DFT results

Within DFT (PBEsol), Li2IrSb [F-43m] is found to have a density of states within about 0.2 eV of the Fermi energy of 0.452 states/eV per atom, an avg. Fermi velocity vF of 6.881 10⁵ m/s, a ħω_p (directional average) of 6.363 eV and a ρ × λ (directional average) of 9.017 10⁻¹⁶ Ω m².
Within r2SCAN meta-GGA, Sr3CaGa2 [P4/mmm] is found to have a ρλ product along [001] of 22.90 10⁻¹⁶ Ω m².
Within r2SCAN+rVV10, Ge2Se [P21/m, monoclinic] is found to have a volume of 24.6 Å³ per atom.
Rb2SBr6 [Fm-3m] was studied in PET-OMat-S (machine-learned potential), where its GH equals 5.75 GPa, its VRH-averaged elastic modulus E equals 14.68 GPa, its single-crystal elastic constant C11 equals 16.77 GPa, its single-crystal elastic constant C12 equals 8.00 GPa, its single-crystal elastic constant C44 equals 6.90 GPa and its Poisson's ratio (Voigt–Reuss–Hill average) equals 0.276.
CaAg3Ga2 [Cmmm] (+1% biaxial strain in the (001) plane) was studied in r2SCAN meta-GGA, where its volume equals 19.7 Å³ per atom.
F2KNa [R-3m, rhombohedral] was studied in DFT-LDA, where its volume equals 20.5 Å³ per atom.
OsP4 [C2221, orthorhombic] (with the lattice vectors of FeP4) was studied in HSE06 hybrid DFT, where its calculated band-gap energy equals 1.22 eV. Experiment gives unstrained OsP4 (r, CdP4 type, P21/c) a band gap of 0.4 eV (powder, 300 to 500 K, thermal gap, twice the resistivity activation energy, resistivity vs temperature).
O8Ru3V [Immm, orthorhombic] was studied in vdW-DF, where its calculated band-gap energy equals 0.00 eV.
Within rev-vdW-DF2, Al2Co3Mo3 [R32, rhombohedral] (12 GPa) is found to have a density of states within about 0.2 eV of the Fermi energy of 0.844 states/eV per atom.
Within r2SCAN meta-GGA, Co2NbZr2 [Immm, orthorhombic] ((001)-plane biaxial strain: +3.6%, cell clamped out of plane) (remark: without LO-TO splitting) is found to have a maximum zone-center phonon frequency (no LO-TO splitting) of 208 cm⁻¹.
CdS2Sn [C2/m, monoclinic] (under biaxial strain of +2.4% in the (001) plane) was studied in DFT (PBEsol), where its energy difference ΔE with respect to the unstrained lattice equals 8.619 meV per atom and its average in-plane stress (tensile positive) equals 2.587 GPa.
In3Al3N5As [P3m1] was studied in DFT (PBEsol), where its enthalpy of formation equals -0.49 eV per atom.
Cs2F6RbRh [R-3, rhombohedral] was studied in DFT (PBEsol), where its a-axis length equals 6.525 Å, its lattice parameter c equals 15.82 Å, its ρ_calc equals 4.854 g cm⁻³, its ⟨dNN⟩ equals 2.277 Å, its shortest Rb–X distance (X in the first shell) equals 2.626 Å and its maximum first-shell bond length around rubidium equals 2.626 Å.
Within HSE06 hybrid DFT, AlCuHf2 [Amm2, orthorhombic] is found to have a lowest zone-centre optic mode frequency (negative when imaginary) of 106.2 cm⁻¹.
Within DFT (PBEsol), AgZnPO4 [I-4] (-1.6% biaxial strain in the (001) plane) (remark: without LO-TO splitting) is found to have a maximum zone-center phonon frequency (no LO-TO splitting) of 990 cm⁻¹.
Within r2SCAN meta-GGA, Hf4Ru [I4/m, tetragonal] is found to have a density of states within about 0.2 eV of the Fermi energy of 1.045 states/eV per atom.